Calculated properties

Formula; Space group; Case; Theory; Remark; Result
chalcopyrite MgSiAs2; I-42d; bands: hse06, direction: fastest, kelvin: 600, field: 100, length: 50, height: 0.05; ensemble Monte Carlo (on r2SCAN's valleys corrected by HSE06, with an input set by hand); with an input chosen by hand; "electron vd,max (600 K) 0.462 10⁷ cm/s; applied field at 600 K needed to bring electrons to 90% of their highest drift velocity 97 kV/cm; percentage fall in electron velocity from its maximum on doubling the field at 600 K 8 %; drift velocity of electrons at 600 K in an electric field of 100 kV/cm 0.42 10⁷ cm/s; average electron energy at 100 kV/cm and 600 K 0.173 eV; average electron transit velocity for the first 50 nm traveled in a 100 kV/cm field at 600 K 0.43 10⁷ cm/s"
Ba4PbBi3O12; P-1; -; r2SCAN; -; magnetization M 0.0 Bohr magnetons per atom
La3Sb2O; Pnma; -; r2SCAN+rVV10, with independent particles; -; "k_film(193 nm) 2.06; n_film(193 nm) 1.69"
RbLiZnS2; I-4m2; temperature: 300, grain: 50; Boltzmann equation in PBEsol; -; "average lattice thermal conductivity at 300 K from the Boltzmann transport equation (PBEsol) 2.54 W m-1 K-1; smallest principal value of the PBEsol BTE lattice thermal conductivity tensor at 300 K 1.49 W m-1 K-1; ratio of highest to lowest directional lattice thermal conductivity at 300 K from the Boltzmann transport equation with PBEsol 2.06; phonon ⟨Γ/ω⟩ at 300 K (PBEsol, BTE) 2.00 %; interband tunnelling share of κ_lat at 300 K (Boltzmann equation, PBEsol functional) 2.72 %; directionally averaged κL at 300 K for 50 nm grains from the PBEsol phonon BTE 1.68 W m-1 K-1"